Calculated properties

amorphous SiO2 with 4.1 OH per nm², reaction O-H* + Hf(OiPr)4 → O-Hf(OiPr)3* + iPrOH (Hf(OiPr)4 = tetraisopropoxohafnium) at a full inhibitor layer of (dimethylamino)trimethylsilane (bound by SiMe3(NMe2) + H* → SiC3H9* + C2H7N; 2.8 per nm²), less one molecule per cell,, 1.45 nm² cell, gas at 10 Pa
functional: transition-state theory on r2SCAN+rVV10
remark: not checked against measurements; crowded by its periodic images; from a constrained structure, not a true saddle; one patch of a glass that a learned potential made; the slab has a lower form; with estimated vibrations
log10(net TOF / s⁻¹) at 150 °C, without competing reactions: 3.6
log10(net TOF / s⁻¹) at 250 °C, without competing reactions: 2.0
log10(net TOF / s⁻¹) at 350 °C, without competing reactions: 0.9

NH2/NH-terminated amorphous Si3N4 (4.3 NH2/nm², 4.3 NH/nm²), reaction Mo(CO)6 → MoC6O6(NH2)* (in which the surface's Si-N bond parts, with what it took from the surface in brackets) at a full inhibitor layer of 1,2,4-triazole (bound by triazole + NH2* → C2H2N3* + NH3; 3.4 per nm²), less one molecule per cell,, 1.16 nm² cell, gas at 10 Pa
functional: transition-state theory on ωB97M-V//r2SCAN+rVV10
remark: not checked against measurements; its edge-sharing tetrahedra may be unusually reactive; one patch of a glass that a learned potential made; the slab has a lower form; with estimated vibrations
log10(net TOF / s⁻¹) at 150 °C, without competing reactions: -18.5
log10(net TOF / s⁻¹) at 250 °C, without competing reactions: -15.0
log10(net TOF / s⁻¹) at 350 °C, without competing reactions: -12.7